Computed values

We ran HSE on monoclinic LuBiO$_4$ [P2/c, #13] (remark: doubtful: it includes the strain energy of another functional's geometry) and found that its formation energy from the elements is -1.98 eV per atom.
When Ga2Al3Sb5 [I-4m2] is calculated with r²SCAN+SOC, the calculated smallest direct gap is 0.964 eV.
When trigonal Nb$_2$VAu$_9$ [P-3m1, #164] is calculated with GGA-PBEsol, the average volume per atom is 17.2 Å³ per atom.
When rhombohedral InSb$_3$Se$_2$Te$_4$ [R3m, #160] is calculated with rVV10, the mean density of states in a window of roughly ±0.2 eV centred on E$_F$ is 0.036 states/eV per atom.
We ran GGA-PBEsol on tetragonal V$_2$PdGa [P4/mmm, #123] (remark: without LO-TO splitting) and found that its top zone-centre optical mode is 280 cm⁻¹.
When tetragonal ScAu$_3$Al$_2$ [P4/mmm, #123] is calculated with GGA-PBEsol, the c$_{33}$ is 181.0 GPa, the c$_{44}$ is 43.87 GPa, the polarization-averaged intraband plasma energy is 6.261 eV, the ħω_p,ab is 6.694 eV, the Drude ħω_p (c-axis component) is 5.290 eV and the directionally averaged resistivity–mean free path product is 11.17 10⁻¹⁶ Ω m².
When hexagonal AsSCl [P6$_3$mc, #186] is calculated with PET-MAD-S 1.6+D3(BJ) (machine-learned potential), the average volume per atom is 22.3 Å³ per atom.
We ran SevenNet-0 (machine-learned potential) on hexagonal RuRh$_3$ [P-6m2, #187] and found that its average volume per atom is 14.3 Å³ per atom.
We ran EAM (force field) on Ti2PtAgAl2 [P-6m2] and found that its c$_{44}$ is 12.86 GPa, its ν$_{VRH}$ is 0.381, its longitudinal acoustic velocity (polycrystalline average) is 4.230 km/s, its transverse wave speed c$_T$ in a polycrystalline solid is 1.857 km/s and its elastic Debye temperature θ$_D$ is 242.2 K.
We ran HSE on ZnPbF6 [R-3] and found that its calculated smallest direct gap is 3.350 eV.
When tetragonal Sr$_2$Fe$_2$OSe$_2$F$_2$ [I4/mmm, #139] is calculated with MACE-MPA-0 (machine-learned potential) (remark: without LO-TO splitting), the top zone-centre optical mode is 403 cm⁻¹.
We ran PET-OMat-S (machine-learned potential) on tetragonal MgHg$_4$Se$_4$Te [I-4m2, #119] and found that its average volume per atom is 31.1 Å³ per atom.